* tetragonal CdIn2SnP4 (I-42m): a learned potential, on slabs that it relaxed and DFT didn't area-weighted surface energy of the Wulff shape (MLIP-relaxed slabs, no DFT relaxation) 0.90 J/m², area fraction of the dominant facet family in the Wulff shape (MLIP-relaxed slabs, no DFT relaxation) 39 %, flatness of the equilibrium crystal shape from slabs relaxed with a machine-learning potential rather than DFT 1.02, equilibrium crystal shape (ECS) elongation from MLFF-relaxed slabs without DFT relaxation 1, Wulff particle sphericity Ψ (surface slabs relaxed by a machine-learning force field, not DFT) 0.95
* cubic ZrCu4Cd (F-43m), face: (1 0 0): a learned potential, on slabs that it relaxed and DFT didn't area-weighted surface energy of the Wulff shape (MLIP-relaxed slabs, no DFT relaxation) 1.96 J/m², area fraction of the dominant facet family in the Wulff shape (MLIP-relaxed slabs, no DFT relaxation) 38 %, flatness of the equilibrium crystal shape from slabs relaxed with a machine-learning potential rather than DFT 1, equilibrium crystal shape (ECS) elongation from MLFF-relaxed slabs without DFT relaxation 1, Wulff particle sphericity Ψ (surface slabs relaxed by a machine-learning force field, not DFT) 0.98, Wulff area fraction of {100} from slabs relaxed with a machine-learned potential and not with DFT 2 %
* CsNb3O7 (Pnma): a learned potential, on slabs that it relaxed and DFT didn't area-weighted surface energy of the Wulff shape (MLIP-relaxed slabs, no DFT relaxation) 0.59 J/m², area fraction of the dominant facet family in the Wulff shape (MLIP-relaxed slabs, no DFT relaxation) 37 %, flatness of the equilibrium crystal shape from slabs relaxed with a machine-learning potential rather than DFT 2.04, equilibrium crystal shape (ECS) elongation from MLFF-relaxed slabs without DFT relaxation 1.1, Wulff particle sphericity Ψ (surface slabs relaxed by a machine-learning force field, not DFT) 0.85
* orthorhombic Pd22Se3 (C222): a learned potential, on slabs that it relaxed and DFT didn't area-weighted surface energy of the Wulff shape (MLIP-relaxed slabs, no DFT relaxation) 0.87 J/m², area fraction of the dominant facet family in the Wulff shape (MLIP-relaxed slabs, no DFT relaxation) 61 %, flatness of the equilibrium crystal shape from slabs relaxed with a machine-learning potential rather than DFT 3.51, equilibrium crystal shape (ECS) elongation from MLFF-relaxed slabs without DFT relaxation 1, Wulff particle sphericity Ψ (surface slabs relaxed by a machine-learning force field, not DFT) 0.72